| Crystal | Space group | System | Method | Remark | Surface energy [J/m²] |
|---|---|---|---|---|---|
| (101) tetragonal Sc$_{5}$PtNi$_{4}$ surface | No. 123 | 9.3 Å thick film | HISS | doubtful: it includes the strain energy of another functional's geometry | 1.85 |